{"compound": "C16H14IN3S2", "space_group": "#1", "method": "r2SCAN+D3(BJ)-ATM", "electron effective mass [m_0]": 3.77}